First-principles data

* bare Cu(110), ordered monolayer of the thiol C6H6S (R-SH → RS* + ½ H2, R = phenyl), 4.46 molecules per nm², 2 per cell: rev-vdW-DF2 (remark: this kind of calculation missed its lab check; without the metal adatoms that real thiolates bind; such tilts were far too large) average chain tilt angle with respect to the surface normal 29 degrees
* 4H-SiC(0001), with one H on each top Si atom, band of the rock of CH3 bonded to Si (mixed with the antisymmetric Si-C stretch of CH3 bonded to Si; the 2nd highest in wavenumber of 3 such; 2 modes per cell) at the reacting site after the step Si-H* + SiMe3(NMe2) → Si-SiMe3* + HNMe2, 1.0 nm² cell: rev-vdW-DF2 (remark: not checked against measurements; the product may have lower forms) IR intensity per cell with the field normal to the surface 0.0 km/mol
* cyclo[CH(SiI3)CHCHCHCH](ads) → Cp(ads) + SiI3(ads) on C54-TiSi2(131) with Si/Ti termination (a < b < c setting): optB88-vdW//rev-vdW-DF2 (remark: the same calculation in rev-vdW-DF2 missed its lab check; it probably has a faster way to split) reaction barrier measured from the adsorbed reactant 0.06 eV, E_a,app (from the gas-phase reactant) -2.34 eV
* reaction Al(CH3CH(CH2)CH3)2(EtCp)* → Al(CH3CH(CH2)CH3)(EtCp)* + CH3CH(CH2)CH3* on Al/Co-terminated CoAl(110): r2SCAN+rVV10//rev-vdW-DF2 (remark: the same calculation in rev-vdW-DF2 missed its lab check; the program warned about an electronic state; an adsorbate's ring lies on the surface, and has nearly left its metal; the slab's lower magnetic state isn't used) reaction barrier measured from the adsorbed reactant 0.25 eV
* β-ZrF4(100) slab, ligand transfer F* + HCOOH → HCOO* + HF, which hands HCOO to a top Zr atom (originally bonded to 6 F), 1.54 nm² slab cell: r2SCAN+rVV10 (remark: the product has a lower form) ZPE correction to the reaction energy (separated reactants → separated products) -0.09 eV
* Ni (nickel) in Fm-3m, No. 225, interstitial I, ferromagnetic, I takes a site of Ni and pushes that atom out, under 1 bar each of HI and H2, if no compound forms: PBEsol on rescaled RPBE geometries (remark: not checked against measurements; the lowest interstitial has a host atom off its site, which may take a high barrier to reach; in the undisturbed crystal it would dissolve less, bind to vacancies more strongly and perhaps move faster; the small cell strains the interstitial, raising its energy) log10 of the equilibrium concentration of dissolved I in atoms per host atom at 100 °C -94.6, log10 of the equilibrium concentration of dissolved I in atoms per host atom at 400 °C -54.1, log10 of the equilibrium concentration of dissolved I in atoms per host atom at 800 °C -35.2
* hydroxylated (-111)-oriented monoclinic HfO2 surface with 2.3 × 10¹⁴ terminal and 2.3 × 10¹⁴ bridging OH per cm², band of the O-H stretch of hydrogen-bonded OH bonded to Hf and In (one mode per cell) at the reacting site after the step O-H* + InMe3 → O-InMe2* + CH4, 1.3 nm² per periodic cell: r2SCAN+rVV10 (remark: such values missed their lab check in r2SCAN+rVV10; noisy force constants; the product may have lower forms) harmonic vibrational frequency 3727 1/cm, harmonic frequency with H replaced by D 2712 1/cm
* amorphous indium-zinc oxide (1:3 In:Zn), O atom (neighbours Zn at 2.01 Å (which has 4 O), Zn at 2.01 Å (5 O), In at 2.09 Å (5 O), Zn at 2.10 Å (4 O)), defect-free quenched configuration #6, spectral broadening 1 eV, measured ZnO peak used as the energy calibration standard: r2SCAN with half a core hole (remark: such values missed their lab check; a learned potential made the glass) onset energy of the oxygen K-edge NEXAFS spectrum at the 0.25 Mb level 531.34 eV, intensity-weighted mean energy of the O K-edge absorption (528–548 eV) 538.75 eV, O K-edge XAS peak position (1st of 4 peaks) 534.9 eV, energy of the 2nd of 4 peaks in the O K-edge XANES 536.7 eV, energy position of peak 3 of 4 in the O K-edge absorption spectrum 542.1 eV, energy of the 4th of 4 peaks in the oxygen K-edge X-ray absorption spectrum 546.6 eV
* GaAs (gallium arsenide), interstitial Pt, total spin moment of 1 μB in the +1 charge state and 0 μB in the 0 charge state: HSE06 ΔQ (+1/0) 4.95 amu^½ Å, largest atomic displacement between the +1 and 0 charge states 0.26 angstrom
* Al(CH3)3Cl* → Al(CH3)2Cl* + CH3* on Al-terminated NiAl(100): harmonic transition-state theory on r2SCAN+rVV10//rev-vdW-DF2 (remark: the same calculation in rev-vdW-DF2 missed its lab check on barriers) log10 of the site-normalized backward rate constant in s⁻¹ at unit coverages, 300 °C 4.5
* 2H-phase WSe2 (P63/mmc) with 1% Cl-for-Se substitution (dopant concentration 3.2×10²⁰ cm⁻³), layered bulk, periodic dopants (q = 0), undoped r2SCAN+rVV10 cell, w/o SOC: LAK on r2SCAN+rVV10 geometries (remark: not checked against measurements) impurity scattering potential for electrons (rms matrix element times cell volume) at q = 0.76 Å⁻¹ and 0.01 eV from the conduction band edge 37 eV Å³
* gas-phase dissociative ionization e⁻ + V(SiMe3)Cl3 → VCl3 + SiMe3⁺ + 2 e⁻: PBE0-D3(BJ)//ωB97X-D3(BJ) (remark: not checked against measurements) reaction threshold energy from thermochemistry at 0 K 7.87 eV
* interstitial N at the coincidence interface of Pnma NiSi(010) with Ta-terminated WC-type TaN(0001), A = 1.42 nm² per solute, coincidence lattice of 5:19 surface meshes, azimuthal rotation 7.4°, TaN strained by 3.5% and -3%: RPBE (remark: the same calculation in r2SCAN missed its lab check; an idealized interface, with no sites tried inside the TaN; the conductor would break within itself first) solute-induced change in the work of separation per solute atom in the Rice-Wang model, solute on the TaN side after fracture (negative = embrittling) -1.68 eV
* BaF2(111) slab, reaction Ba* + F* + HNMe2(g) → Ba(NMe2)* + HF(g) at a top Ba atom (originally bonded to 7 F), 1.48 nm² slab cell: HSE06-D3(BJ)//r2SCAN+rVV10 (remark: not checked against measurements) reaction energy for uptake of the ligand 2.09 eV
* gaseous NbF5(SMe2), name: (dimethyl sulfide)pentafluoroniobium: ωB97X-D3(BJ) θ_max(F–Nb–S) 178 degrees
* RhSi (rhodium silicide) in Pnma, No. 62, La dissolved, chemical-potential range limited by precipitation of the pure elements or by vacancies forming spontaneously, without other compounds as competing phases: PBEsol on r2SCAN geometries (remark: the same calculation in r2SCAN missed its lab check; may not be converged with the cell's size; this route is in doubt) Q (V_Si mechanism, equilibrium, Rh-rich, from the most stable site) 1.76 eV, Si-rich equilibrium activation enthalpy of diffusion via V_Si, with its most stable site as the zero of energy 4.98 eV
* interstitial Mg in amorphous W2C, geometry-optimized from the largest cavities, site average: RPBE on r2SCAN geometries (remark: the same calculation in r2SCAN missed its lab check; a learned potential made the glass; an estimate, as the glass settled further at some sites; single hops understate the barrier to diffusion) solution energy at the easiest hop's saddle against bulk Mg 3.81 eV
* reaction CoCp(CO)2* → CoCp(CO)* + CO* on Co/Si-terminated CoSi(100) precovered with 6.4 Cl per nm², slab cell with a surface area of 1.56 nm²: RPBE//rev-vdW-DF2 (remark: the barrier may be too high, as the path starts above the reactants' lowest state; any barrier to entering the layer is left out) E_a,app (from the gas-phase reactant) 2.17 eV
* V atom occupying an Ni site in amorphous Ni50Zr50, averaged over sites: r2SCAN (remark: not checked against measurements; a learned potential made the glass; only 2 sites gave a value) substitution energy with bulk V and bulk Ni as reference states 1.50 eV
* Ir(C2H4)(acac) adsorbed on Ir(100), acac: acetylacetonate: rev-vdW-DF2 maximum C–O bond distance in the adsorbate 1.39 angstrom
* Hf(N(CH3)2)3Cp adsorbed on Si-terminated HfSi(210) (axes b < c < a): r2SCAN+rVV10//rev-vdW-DF2 (remark: the same calculation in rev-vdW-DF2 missed its lab check) ΔE_f (reference: Hf(N(CH3)2)3Cp gas) -1.80 eV, energy of formation from Hf(s), CH4(g), NH3(g) and H2(g) 8.57 eV
* missing N atom near the interface of a Si3N4 film on Si(111), 0.8 Å from interface 1 in a-Si3N4, coordinated by 3 Si: HISS (remark: one site in one model; shallow levels aren't counted) single stable charge state over the full range of E_F in the Si gap 1 e
* diamond-cubic Ge in Fd-3m, C on Ge's site next to a vacancy of Ge, at the measured lattice, charge -1, spin 1/2, about Cs symmetry, nucleus: Ge with 4 Ge at 2.45 Å, 6.42 Å from the atom with the most spin, mean of 2 alike: DD-PBE0 on HSE06 geometries (remark: sensitive to the k-mesh; the isotropic part lacks core polarization) isotropic hyperfine coupling A_iso of the ⁷³Ge nucleus -1.39 MHz, ⁷³Ge anisotropic hf coupling A_aniso (A∥ = A_iso + 2A_aniso) -0.71 MHz
* monoclinic P21/c Hf0.5Zr0.5O2 co-doped with La (12.5%) and Mo (6.25%) on the cation sublattice, zero pressure, one Hf13Zr13La4Mo2O64 SQS: r2SCAN+rVV10 (remark: the monoclinic phase is strongly distorted) ECN(La) 6.8, mean interatomic distance from La to its bonded neighbors 2.398 angstrom, ECN(Hf) 6.1, mean interatomic distance from Hf to its bonded neighbors 2.110 angstrom, ECN(Zr) 6.1, mean interatomic distance from Zr to its bonded neighbors 2.126 angstrom